DFT results

| Compound | Space group | Case | Functional | Calculated band gap [eV] |
|---|---|---|---|---|
| Mg$_{2}$Cd$_{3}$Se$_{5}$ | I$\bar{4}$m2 | (001) in-plane biaxial strain of +1% | HSE06 hybrid DFT | 2.24 |